Computed values

PET-MAD-S 1.6 (machine-learned potential) predicts that IrPtAl2 [Fm-3m] (1 + 1 superlattice) has a volume of 14 Å³/atom.